Compound, Space group, Case, Functional, Calculated smallest valence-to-conduction band gap at the same k-point [eV]
C10H4Cl2N4S4, #14, -, rVV10, 0.991
As2CsK5, #156, on the lattice of CsK5P2, rSCAN, 0.612